First-principles data

* carbon substituting for oxygen together with added hydrogen near the amorphous HfO2/amorphous InGaZn4O7 interface, within non-crystalline HfO2, 0.2 Å from interface no. 1: TASK (remark: one site in one model; the glass itself may hold the carrier; the passivant doesn't stay bonded at the defect; includes a wider rearrangement of the stack; its depth differs with its charge; the same calculation in HSE06 missed its lab check) transition level above valence band of amorphous InGaZn4O7 (+1/-1) 2.04 eV